DFT results

Formula  Symmetry  Functional  RPA underbinding in the cohesive energy [eV/atom]
monoclinic Ca$_{2}$(CN$_{2}$)I$_{2}$  C2/m  derived from diffusion Monte Carlo on cohesion (with LDA's fixed nodes) and from the RPA on formation and cohesion (on r2SCAN's orbitals)  0.26